Calculated properties

1. zinc-blende GaAs in #216, Cu-As pair (Cu_Ga–As_Ga), in its lowest form at each charge: HSE06 (remark: a charge isn't stable at this strain) change in defect formation energy at +2% biaxial strain in the (001) plane, most favorable orientation, charge state +1, Fermi level at the VBM 78 meV